First-principles data

At the transition-state theory on PBEsol with r2SCAN+rVV10's prefactor level, a single Ta atom adsorbed at the B step edge (triangular microfacet) of Cu(111) (remark: the same calculation in r2SCAN+rVV10 missed its lab check on barriers; the adatom is metastable, as it's lower once it enters or rearranges the surface; functionals disagree on its spin; only a scale, as the barrier is under 3 kT) shows a per-path rate constant for adatom hopping on the terrace at 25 °C of 9.4e+10 s⁻¹, a per-path rate constant for adatom hopping on the terrace at 100 °C of 1.7e+11 s⁻¹, a per-path rate constant for adatom hopping on the terrace at 250 °C of 3.1e+11 s⁻¹ and a per-path rate constant for adatom hopping on the terrace at 400 °C of 4.5e+11 s⁻¹. At the transition-state theory on RPBE with r2SCAN+rVV10's prefactor level, an Mo monomer at a step with a close-packed edge row on Mo(110) (remark: the same calculation in r2SCAN+rVV10 missed its lab check on barriers) shows a per-path rate constant for adatom hopping on the terrace at 25 °C of 130 s⁻¹, a per-path rate constant for adatom hopping on the terrace at 100 °C of 14000 s⁻¹, a per-path rate constant for adatom hopping on the terrace at 250 °C of 3.1e+06 s⁻¹ and a per-path rate constant for adatom hopping on the terrace at 400 °C of 6.1e+07 s⁻¹. According to transition-state theory on RPBE with PBEsol's prefactor, an isolated Rh adatom at an Al-alloyed A-type step edge on Rh(111) (Al in alternate edge sites) (remark: the same calculation in r2SCAN+rVV10 missed its lab check on barriers; the added element's arrangement is assumed; only a scale, as the barrier is under 3 kT) has a per-path rate constant for adatom hopping on the terrace at 400 °C of 1.6e+11 s⁻¹. According to transition-state theory on r2SCAN+rVV10 with PBEsol's prefactor, an isolated Ru adatom at the B-type step of Ru(0001), triangular microfacet, with every third step-edge site occupied by Ti (remark: this method missed its lab check on barriers; the adatom is metastable, as it's lower once it enters or rearranges the surface; the program warned about an electronic state; functionals disagree on its spin; the slab's magnetism may be an artefact; the added element's arrangement is assumed) has a per-path rate constant for adatom hopping on the terrace at 25 °C of 230 s⁻¹, a per-path rate constant for adatom hopping on the terrace at 100 °C of 26000 s⁻¹, a per-path rate constant for adatom hopping on the terrace at 250 °C of 5.7e+06 s⁻¹ and a per-path rate constant for adatom hopping on the terrace at 400 °C of 1.1e+08 s⁻¹.